| formula | case | method | remark | spin-up specific resistance [fΩ m²] | RA_↓ [fΩ m²] |
|---|---|---|---|---|---|
| manganese on the Al sublattice at the Σ3 (112)[1-10] symmetric tilt grain boundary in RuAl with the CsCl structure | solute coverage of 4.59 nm⁻² | PBEsol + Landauer transport | the same calculation in r2SCAN missed its lab check on pure metals' clean boundaries; what a magnetic solute adds depends strongly on the functional; may not be converged | 2.71 | 1.85 |
| manganese at the Σ3 (111) coherent twin boundary with a [1-10] tilt axis in fcc copper | Cu-site substitution, solute areal density 6.02 nm⁻² | PBEsol + Landauer transport | the same calculation in r2SCAN missed its lab check on pure metals' clean boundaries; the solute hardly binds there; the solute's site lies off the boundary plane; what a magnetic solute adds depends strongly on the functional; may not be converged | 0.237 | 1.09 |
| cobalt incorporated on the aluminum sublattice at the Σ5 (310) symmetric tilt grain boundary about [001] in CsCl-type NiAl | solute coverage of 3.86 nm⁻² | PBEsol + Landauer transport | the same calculation in r2SCAN missed its lab check on pure metals' clean boundaries; the functionals differ widely on the added resistance; what a magnetic solute adds depends strongly on the functional; may not be converged | 1.14 | 1.61 |
| Mn at the Σ11 (113)[1-10] symmetric tilt grain boundary in fcc Rh | Rh-site substitution, solute areal density 2.78 nm⁻² | r²SCAN + Landauer transport | this method missed its lab check on pure metals' clean boundaries; what a magnetic solute adds depends strongly on the functional; may not be converged | 0.521 | 0.620 |
| Co impurity at the hcp Ru (11-22)[1-100] symmetric tilt GB | Ru-site substitution, solute areal density 4.23 nm⁻² | r²SCAN + Landauer transport | this method missed its lab check on pure metals' clean boundaries; the functionals differ widely on the added resistance; what a magnetic solute adds depends strongly on the functional; the functionals differ on the solute's moment; may not be converged | 1.10 | 0.883 |
| the (22-41)[1-100] symmetric tilt grain boundary in hcp Ti | - | LDA + Landauer transport | the same calculation in r2SCAN missed its lab check; its magnetic state is unsure | 1.88 | 1.88 |
| B20-CoSi(001)/O (2.6 nm⁻²)/B20-CoSi(001) structure | stacking from bottom to top, close-packed rows parallel | LDA + Landauer transport | the same calculation in r2SCAN missed its lab check on sharp joins of pure metals; an idealized interface; may not be converged; sensitive to the cell, as the crystal has few channels; its magnetic state is unsure | 40.2 | 46.1 |
| Mn solutes at the symmetric Σ3 (111)[1-10] tilt boundary in bcc Mo | Mo-site substitution, solute areal density 2.91 nm⁻² | PBEsol + Landauer transport | the same calculation in r2SCAN missed its lab check on pure metals' clean boundaries; what a magnetic solute adds depends strongly on the functional; the functionals differ on the solute's moment; may not be converged; its magnetic state is unsure | 1.64 | 1.64 |
| the hcp Ru(0001) / B20 CoSi(001) junction | listed from the bottom up, matched at 15:5 surface cells, strained by up to 1.2%, each crystal's close-packed rows turned from the last one's by 3° | PBEsol + Landauer transport | the same calculation in r2SCAN missed its lab check on sharp joins of pure metals; an idealized interface; sensitive to the cell, as the crystal has few channels; its magnetic state is unsure | 36.1 | 36.0 |
| C11b MoSi2 (112)[1-10] symmetric tilt GB with Mn on Mo sites | solute coverage of 2.44 nm⁻² | PBEsol + Landauer transport | the same calculation in r2SCAN missed its lab check on pure metals' clean boundaries; what a magnetic solute adds depends strongly on the functional; the functionals differ on the solute's moment; may not be converged; sensitive to the cell, as the crystal has few channels | 68.0 | 30.1 |
| Mn substituting for Al at the (101)[010] symmetric tilt grain boundary in θ-CuAl2 | 1.08 solute atoms per nm² | LDA + Landauer transport | the same calculation in r2SCAN missed its lab check on pure metals' clean boundaries; a lower structure of the clean boundary exists; what a magnetic solute adds depends strongly on the functional; may not be converged | 1.29 | 1.46 |
| Mn substituting for Al at the Σ5 (310)[001] symmetric tilt grain boundary in L12 Al3Sc | 0.95 solute atoms per nm² | LDA + Landauer transport | the same calculation in r2SCAN missed its lab check on pure metals' clean boundaries; what a magnetic solute adds depends strongly on the functional; may not be converged | 3.64 | 3.76 |
| melt-quenched Mo2O5 interlayer about 7 Å thick between bcc Mo(110) electrodes | best of 3 small samples by total energy, bottom/middle/top order, close-packed rows ∥ close-packed rows | LDA + Landauer transport | the same calculation in r2SCAN missed its lab check on sharp joins of pure metals; a learned potential made the glass; the film has reacted with the leads; its magnetic state is unsure | 9.99 | 9.99 |
| junction of (110)-oriented bcc tungsten with (001)-oriented B20-phase CoSi | written bottom/top, 8:3 surface unit cells matched, mismatch strain up to 1.9%, each crystal twisted by 10° from the previous one (close-packed rows) | PBEsol + Landauer transport | the same calculation in r2SCAN missed its lab check on sharp joins of pure metals; an idealized interface; sensitive to the cell, as the crystal has few channels; its magnetic state is unsure | 42.6 | 42.6 |